Simulation summary

According to PBEsol, Li2TaNbO6 (R3) has an energy of mixing from LiTaO3 and LiNbO3 in the R3c structure of 1.943 meV/atom.